{"compound": "InCaLi2", "space_group": "#225", "method": "r²SCAN+rVV10", "volume [Å³ per atom]": 21.8}
{"compound": "HgMgPO4", "space_group": "#15", "method": "r²SCAN+rVV10", "volume [Å³ per atom]": 13.2}
{"compound": "NiHf2Si", "space_group": "#38", "method": "r2SCAN meta-GGA", "volume [Å³ per atom]": 16.8}
{"compound": "NbLiTe2", "space_group": "#11", "method": "r2SCAN meta-GGA", "volume [Å³ per atom]": 23.0}